Calculated properties

When La2TaSbO8 (Cm) (+2% biaxial strain in the (010) plane, other dimensions held) is calculated with HSE06+D3(BJ) (remark: doubtful: it includes the strain energy of another functional's geometry), the energy relative to the unstrained structure is 17.82 meV per atom.